compound	symmetry	system	theory	calculated band gap [eV]	lab value
Ge4Si	R-3m	-	HSE06	1.07	Ge0.8Si0.2 (alloy, Fd-3m): band gap = 0.86 eV (single crystal)
Au2CSV	P-6m2	lattice parameters set to Tl2VCS values	PBE	0.00	-